Calculated properties

gas-phase reaction SnCl2(NH2)2 → SnCl2(NH2) + NH2; PBE0-D3(BJ); Sn-N distance to the leaving ligand in the reactant: 1.999 Å; total Wiberg-Mayer bond order to the leaving ligand: 0.87; relaxed force constant of the bond that breaks: 286 N/m; Bader charge on the leaving ligand in the reactant: -0.47 e; electronic dissociation energy to unrelaxed fragments: 319 kJ/mol
monoclinic HfO2 (P21/c), interstitial B, net spin 1 μB at charge +2 and 0 μB at charge +1, in a metastable form at charge +2; r2SCAN + one-dimensional multiphonon theory with HSE06 coupling (remark: one charge is never the lowest (negative U); the host also self-traps holes; such values missed their lab check badly, and real capture can be far faster); direct multiphonon capture cross-section at 300 K (hole capture at charge +1): 1.2e-19 cm²
amorphous-phase InGaZnO₄, Ga atom (bonded to 5 O; to 4 O without the defect; 2.45 Å from the defect) at interstitial H (charge -1; as a hydroxyl; nearest metals Ga at 2.4 Å, Ga at 2.6 Å, Zn at 2.9 Å, In at 2.9 Å and Zn at 3.0 Å); r2SCAN (remark: not checked against measurements; a learned potential made the glass; it may ionize in a larger cell; metals trap two of the electrons, and in HSE06 such forms are almost never as stable as charge +1; includes a lasting rearrangement of the glass; without the cell's charged background, about 0.2 eV higher per unit of positive charge; with the core hole its sign may differ); initial-state Ga 1s binding-energy shift (relative to its element's mean in the defect-free film): 0.24 eV; initial-state Ga 1s binding-energy shift (relative to the same atom without the defect): 0.09 eV
clean (110) surface of tungsten, triethylaluminium adsorbed on a full inhibitor layer of aniline (bound by aniline → C6H6N* + ½ H2; 2.0 per nm²), at a gas pressure of 10 Pa, in a 1.48 nm² simulation cell; transition-state theory on r2SCAN+rVV10 (remark: not checked against measurements; the inhibitors move aside, over an unknown barrier; with estimated vibrations); log10 of the equilibrium fractional coverage by the intact molecule, ignoring reactions (250 °C): 0.0
an isolated pair of neutral Co and Cd atoms, lowest electronic state found, classical scattering by the repulsive part of the potential, by centre-of-mass energy; scalar-relativistic ωB97M-V (remark: not checked against measurements); momentum-transfer cross section (at 100 eV): 4.32 Å²; momentum-transfer cross section (at 300 eV): 2.65 Å²; momentum-transfer cross section (at 1000 eV): 1.43 Å²; momentum-transfer cross section (at 3000 eV): 0.774 Å²
stack of MoS2, WS2 and WS2 (bottom to top) in AbA CaC BcB stacking, anion positions in capital letters, lowest plane first, strained to remove the lattice mismatch; optB86b-vdW (remark: not checked against measurements); lattice constant: 3.166 Å; interlayer binding energy (per interface): 25.03 meV/Å²; electrostatic potential step (vacuum above minus below): 150.7 mV; out-of-plane 2D polarization (positive upward): 1.334 pC/m
gaseous InFI2, name: fluorodiiodoindium; ωB97X-D3(BJ); In-F distance: 1.938 Å; In-I distance (center to ligand): 2.580 Å; F-In-I angle: 116 degrees; I-In-I angle: 128 degrees
anatase TiO₂ co-doped with 2 Sc and 2 Sb on Ti sites per 8 formula units, most stable of the configurations tested, unstressed P2221 structure, axes as in ideal anatase with a ≤ b, single-domain constant-strain values at 0 K; r2SCAN+rVV10 with PBEsol's Born charges and ε∞ (remark: this method missed its lab check); lowest principal static permittivity: 17.6; middle principal static permittivity: 19.0; highest principal static permittivity: 20.4
nitrogen at the coincidence-lattice interface of rhodium (111) with the titanium-terminated (111) face of TiN, area per solute 1.00 nm², supercell with 16:13 surface cells, rotation angle 13.9°, in-plane strains in TiN of -0.4% and -0.4%; PBEsol (remark: not checked against measurements; an idealized interface, with no sites tried inside the TiN); segregation energy from an interstitial site in bulk Rh (negative if bound) (most stable site): -2.03 eV
α-phase AlF₃(11-20), reaction Al(CH3)* + 2 F* → Al vacancy + AlF2(CH3)(g) at a top Al atom (originally bonded to 5 F), cell area 1.39 nm²; r2SCAN+rVV10 (remark: not checked against measurements); desorption energy of the etch product: 4.17 eV
wurtzite GaN with B on 4.17% of the cation sites, stress-free, one quasi-random Ga46B2N48 cell; PBEsol (remark: the same calculation in r2SCAN+rVV10 missed its lab check); optical permittivity perpendicular to c: 5.83; optical permittivity along c: 6.02
two-atom system of uncharged Ni and Mo in free space, lowest-energy electronic solution found, vs. two non-interacting atoms; scalar-relativistic LDA (remark: not checked against measurements); interaction energy (0.25 Å apart): 11843.3 eV; interaction energy (0.3 Å apart): 7585.2 eV; interaction energy (0.35 Å apart): 5083.8 eV; interaction energy (0.4 Å apart): 3533.0 eV; interaction energy (0.45 Å apart): 2512.3 eV; interaction energy (0.5 Å apart): 1837.0 eV
dried amorphous SiO₂ surface exposing strained silicon atoms and bearing 1.4 free OH groups per square nanometer, band of the Si-O stretch of OH bonded to Si (mixed with the motion of the slab's own bonds; one mode per cell) at the reacting site before the step O-H* + HfCl4 → O-HfCl3* + HCl, simulation cell of 1.5 nm²; PBEsol (remark: not checked against measurements; one small patch, and a learned potential made the glass; rough, from few k-points); infrared intensity (per cell, summed over both in-plane directions): 95 km/mol
hexagonal LuRh₃B₂ (P6/mmm, hexagonal), single-crystalline, (10-10) top surface, I ∥ [0001], specularity parameter p = 0 at all surfaces; r2SCAN + a Boltzmann size-effect model (remark: not checked against measurements; its bulk resistivity comes from a calculation that missed its lab check); square-wire resistivity at 295 K (5 nm wide): 21.7 μΩ cm; square-wire resistivity at 295 K (10 nm wide): 18.8 μΩ cm; square-wire resistivity at 295 K (20 nm wide): 17.3 μΩ cm
the gas-phase dissociation InMe2(O2CH)⁺ → InMe(O2CH)⁺ + CH3; ωB97M-V//ωB97X-D3(BJ) (remark: not checked against measurements); dissociation energy at 0 K: 0.68 eV
dissociation of SiH₂N(C(CH₃)(NCH(CH₃)₂))(CH(CH₃)₂)* into iPr-amd* and SiH₂* on the Cu(111) surface, iPr-amd: N,N'-diisopropylacetamidinate; RPBE//rev-vdW-DF2; activation barrier from the adsorbed reactant: 1.13 eV
gas-phase dissociation Ga(C5Me5) → Ga + C5Me5; PBE0-D3(BJ)//ωB97X-D3(BJ) (remark: not checked against measurements); bond dissociation energy at 0 K: 3.29 eV
BCl₃ adsorbate on the clean (111) surface of platinum, adsorbed without dissociation, 0.94/nm²; rev-vdW-DF2; shortest bond from adsorbate B to surface Pt: 2.10 Å
reaction cyclo[CCHCHCHCH]* → CHCHCHCHC* on Al/Ir-terminated IrAl(110); RPBE//rev-vdW-DF2 (remark: not checked against measurements); reaction energy (each species adsorbed separately): 0.46 eV
gaseous CF3CFCH; ωB97M-V//ωB97X-D3(BJ) (remark: not checked against measurements); adiabatic ionization energy (the cation is rearranged): 7.71 eV
dissociation of adsorbed SiBr into adsorbed Br and Si atoms on the Si-terminated (111) surface of C54-TiSi₂; harmonic transition-state theory on optB88-vdW//rev-vdW-DF2 (remark: the same calculation in rev-vdW-DF2 missed its lab check on barriers); log10 of the forward rate constant in s⁻¹ (200 °C): 10.5; log10 of the forward rate constant in s⁻¹ (300 °C): 10.9; log10 of the forward rate constant in s⁻¹ (400 °C): 11.2
0.25 ML O(hcp)/Ru(0001)-(2×2), N atom (bonded to H and 2 Si) of intact adsorbed SiMe3(NHSiMe3), surface coverage 0.99 nm⁻²; RPBE ΔSCF on r2SCAN+rVV10 geometries (remark: its lab check passed, but had no case like this); core-level N 1s binding energy (from the Fermi level, calibrated to one measured line): 397.54 eV
a-InGaZnO (In:Ga:Zn = 4:2:3), O atom (bonded to 1 In, 1 Ga and 2 Zn; 3.80 Å from the defect) at interstitial H (charge +1; as a hydroxyl; nearest metals Zn at 2.3 Å, Zn at 2.6 Å, Zn at 2.7 Å, In at 2.8 Å and In at 2.8 Å); r2SCAN (remark: not checked against measurements; a learned potential made the glass; without the cell's charged background, about 0.2 eV higher per unit of positive charge; with the core hole its sign may differ); initial-state O 1s binding-energy shift (relative to its element's mean in the defect-free film): 1.07 eV; initial-state O 1s binding-energy shift (relative to the same atom without the defect): 0.22 eV
Ir(111) with one fcc-bound O atom per four top-layer Ir atoms (2×2 periodicity), Si atom (bonded to O and 3 Ir of the surface) of reacted SiH3 (split into Si (on Ir and O), OH (with O from the slab, with no bond to the surface) and 2 × H (on Ir)), surface coverage 0.98 nm⁻²; PBEsol ΔSCF on r2SCAN+rVV10 geometries (remark: its lab check passed, but had no case like this; other products may be lower); core-level Si 2p3/2 binding energy (from the Fermi level, calibrated to one measured line): 100.47 eV
CoSi2 (Fm-3m), fluorite-type structure, in compression along [111], other stresses relaxed; PBEsol; true compressive stress (at 0.8% compressive strain): 2.04 GPa; true compressive stress (at 2% compressive strain): 5.35 GPa; true compressive stress (at 4% compressive strain): 11.1 GPa; true compressive stress (at 6% compressive strain): 17.2 GPa
a-Si₃N₄ slab terminated by NH₂ (4.3 nm⁻²) and NH (4.3 nm⁻²), bis(ethylcyclopentadienyl)ruthenium adsorbed on a full inhibitor layer of benzoic acid (bound by PhCOOH + NH2* → C7H5O2* + NH3; 4.3 per nm²), less one molecule per cell,, supercell area of 1.16 nm²; ωB97M-V//r2SCAN+rVV10 (remark: not checked against measurements; one patch of a glass that a learned potential made; the slab has a lower form); molecular adsorption energy (negative if bound): -1.00 eV
ZrO₂ + 6.25 at.% Sc (cation basis), orthorhombic Pbca, antipolar, with 1.56% of O sites empty to balance the dopant charge, polar-phase (001) in-plane lattice, ε∥ = +1%, this phase in its lowest-energy epitaxial orientation, single quasirandom Zr₃₀Sc₂O₆₃ supercell; r2SCAN (remark: not checked against measurements); energy relative to the polar Pca21 film: -9.2 meV per formula unit
gas-phase reaction Bi(NMe2)2 → Bi(NMe2) + NMe2; a collision-limit estimate on ωB97M-V//PBE0-D3(BJ) (remark: not checked against measurements; a ground state's spin is unsure); log10 of an upper bound on the high-pressure rate constant in s⁻¹ (200 °C): 4.9; log10 of an upper bound on the high-pressure rate constant in s⁻¹ (300 °C): 7.5; log10 of an upper bound on the high-pressure rate constant in s⁻¹ (400 °C): 9.2
hydrogen-passivated (2×1) reconstruction of the silicon (001) surface, outside the reaction site, reaction GeH3CH3(g) → GeH2CH3* + H* (dissociative adsorption) at the two atoms of one dimer (bare Si and bare Si), surface supercell of 2.36 nm²; transition-state theory on HSE06-D3(BJ)//r2SCAN+rVV10 (remark: r2SCAN+rVV10 missed its lab check on barriers); log10 of the rate constant of crossing the barrier in s⁻¹ (from the adsorbed state, 800 °C): 10.7; log10 of the rate constant of crossing the barrier in s⁻¹ (from the adsorbed state, 1000 °C): 10.9
NH* → H* + N* on Mo(321); harmonic transition-state theory on r2SCAN+rVV10//rev-vdW-DF2 (remark: the same calculation in rev-vdW-DF2 missed its lab check on barriers); log10 of the forward rate constant in s⁻¹ (200 °C): 3.4; log10 of the forward rate constant in s⁻¹ (300 °C): 5.1; log10 of the forward rate constant in s⁻¹ (400 °C): 6.3; log10 of the backward rate constant in s⁻¹ (300 °C, per site at unit coverages): 1.4
Al3Ta (I4/mmm), Ta on Al's site paired with interstitial Al, lowest such form found, D022 structure; PBEsol + dilute-defect thermodynamics with r2SCAN vibrations (remark: not checked against measurements); log10 of the equilibrium concentration per lattice site at 400 °C (stoichiometric crystal): -39.4; log10 of the equilibrium concentration per lattice site at 400 °C (0.2 at.% excess Al): -45.9; log10 of the equilibrium concentration per lattice site at 400 °C (0.2 at.% excess Ta): -34.4
elementary step *Ti(NH)I₃ → *Ti(HI)NI₂ on the N/Ti-terminated (100) surface of TiN; rev-vdW-DF2 (remark: this method puts whole depositions too far uphill; a bond is so stretched that an adsorbate may be little more than its pieces); reaction energy (each species adsorbed separately): 2.25 eV